The (101) facet of MgSi2B12 (Pnma) (top layer B, then SiB3, Mg, 2 B, 2 B, B, SiB3, Mg, 3 B, Si, B, 2 B, 2 B, 3 B and Si, from the bulk band edges) was studied in DFT (r2SCAN), where its electron affinity equals 2.94 eV.
The random-alloy phase of MgMo0.75W0.25O4 (P2/c) was studied in DFT (r2SCAN), where its mean first-shell distance R for W–O pairs equals 1.85 Å and its mean first-shell distance R for Mo–O pairs equals 1.83 Å.
Within r2SCAN+rVV10, the (001) facet of Tl5Te2Cl (I4/mcm) (top layer half a layer of Cl, then 2 Tl) is found to have a surface energy σ of 0.26 J/m².
A random alloy of Cu1.917Ag1.083PSe4 (Pmn21) was studied in DFT (r2SCAN), where its average volume per atom equals 21.9 Å3/atom.
Within r2SCAN with HSE06 band edges, a N-on-O substitution (N_O) in magnesium aluminum oxide spinel (Fd-3m) is found to have a zero-phonon line (ZPL) for electron capture at q = 0 of 4.28 eV, a dFC (electron capture, initial charge state 0) of 1.32 eV, a mean energy of the phonons coupled to electron capture by a center of charge 0 of 79 meV, a Huang–Rhys factor (lower bound) for electron capture in the 0 charge state of 16.6, a classical electron capture barrier for charge state 0 of 1.65 eV and an emission maximum assuming radiative electron capture by a center of charge 0 of 2.96 eV.
The random-alloy phase of LaCr0.75Ti0.25O3 (Pnma) was studied in r2SCAN+U, where its average volume per atom equals 12.0 Å3/atom.
Within r2SCAN+rVV10 with HSE06 band edges, a native S interstitial (S_i) in ordered ZnTe0.8S0.2 (Imm2) (in the growth limit that most favours this defect) (remark: further charges may be stable) is found to have a defect formation energy ΔHD,q (q = 0, EF = EV) of 1.82 eV, a defect formation energy ΔHD,q (q = -1, EF = EV) of 3.97 eV and a defect formation energy ΔHD,q (q = -2, EF = EV) of 5.22 eV.
Within r2SCAN+rVV10 with HSE06 band edges, In on Cd's site in wurtzite CdS (P63mc) (in the growth that favours it most) (remark: further charges may be stable) is found to have a defect formation energy ΔHD,q (q = +1, EF = EV) of -1.66 eV and a defect formation energy ΔHD,q (q = 0, EF = EV) of 0.54 eV.
The (10-10) surface of Ba3Nb6Si4O26 (P-62m) (ending in 2 O over Ba, from the bulk band edges) was studied in hybrid DFT (HSE06), where its electron affinity equals 4.59 eV.
Within DFT (r2SCAN), the (101) surface of Ba3Lu2O7 (I4/mmm) (ending in O over Ba) is found to have a vacuum work function of 4.63 eV.
The (10-11) facet of Sn2Mn3Ge (P6/mmm) (top layer Sn, then MnGe) was studied in DFT (r2SCAN), where its vacuum work function equals 4.67 eV.
An O-on-P substitution (O_P) in RhSbP (P21/c) was studied in r2SCAN with HSE06 band edges, where its donor level (+/0) above Ev equals 0.43 eV, its donor level (+/0) below Ec equals 0.30 eV, its acceptor level (0/-) above Ev equals 0.44 eV and its acceptor level (0/-) below Ec equals 0.29 eV.
Within r2SCAN+rVV10 with HSE06 band edges, Cd on Se's site in MgCd3Se4 (P-43m) (in the growth that favours it most) is found to have a formation energy ΔEf with the Fermi level at the center of the bandgap of 1.79 eV.
A dilute Mn solute in BaTiCuAs2 (I-4m2) was studied in DFT (r2SCAN) (remark: it replaces Ti; with a chemical potential of -1.73 eV for the replaced atom), where its heat of solution ΔH_sol from the pure element equals -1.42 eV.
Within DFT (r2SCAN), the (001) surface of Ti2Mo2Ru (I4/mmm) (ending in Ti over Ru) is found to have a vacuum work function of 3.89 eV.
The random-alloy phase of Zr0.75Sc0.25B12 (Fm-3m) was studied in DFT (r2SCAN), where its mixing enthalpy equals 0.1 meV atom⁻¹, its ΔH_mix/[x(1 − x)] equals 0.005 eV per shared site, its mass density equals 3.44 g/cm^3 and its deviation from Vegard's law, (V − V_Vegard)/V_Vegard equals 0.0 %.
The (0001) facet of ZnIr3Sc4 (R-3m) (top layer half a layer of Zn, then Sc) was studied in DFT (r2SCAN), where its vacuum work function equals 3.30 eV.
A neutral Ga vacancy (V_Ga) in Mo4GaTe4Se4 (F-43m) (gallium chemical potential at its upper limit) was studied in DFT (r2SCAN), where its unrelaxed defect formation energy equals 2.05 eV and its change in total magnetic moment equals -3 μB.
Within DFT (r2SCAN), a neutral Sn vacancy (V_Sn) in SnZnNi (F-43m) (tin chemical potential at its upper limit) is found to have a formation energy of 2.68 eV.
Within DFT (r2SCAN), the (101) facet of Ca4P2O (I4/mmm) (top layer half a layer of CaO, then Ca) is found to have a calculated energy gap at the surface of 1.47 eV.
Within r2SCAN with HSE06 band edges, a Mg vacancy (V_Mg) in magnesium arsenide (Ia-3) is found to have a zero-phonon line (ZPL) for electron capture at q = -1 of 1.12 eV, a dFC (electron capture, initial charge state -1) of 0.29 eV, a mean energy of the phonons coupled to electron capture by a center of charge -1 of 33 meV, a Huang–Rhys factor (lower bound) for electron capture in the -1 charge state of 8.8, a classical electron capture barrier for charge state -1 of 0.61 eV and an emission maximum assuming radiative electron capture by a center of charge -1 of 0.84 eV.
Experiment gives InP (F-43m) a defect level above the valence band of 41 meV (for Mg, shallow acceptor) and a defect level above the valence band of 41 meV (for Mg, acceptor). Within DD-RSH-CAM, a Mg-on-In substitution (Mg_In) in wurtzite indium(III) phosphide (P63mc) is found to have an acceptor level (0/-) above Ev of 0.06 eV and an acceptor level (0/-) below Ec of 1.48 eV.
The (13-3) surface of Zn3SeS2 (Cc) (ending in Zn3SeS2 over Zn3SeS2, from the bulk band edges) was studied in hybrid DFT (HSE06), where its ionisation energy equals 6.57 eV.
Within DFT (r2SCAN), the (001) facet of MoBiO4F (C2/m) (top layer Bi, then O2F) is found to have an isotropic surface stress f (tensile positive) of 0.2 N/m.